Task: estimate the r2SCAN+rVV10 result for tin ditelluride (SnTe$_2$) in P2$_1$/m.
Answer: EFG V$_{zz}$ (Sn) 7.48 ×10²¹ V/m² and EFG asymmetry parameter η at the Sn site 0.53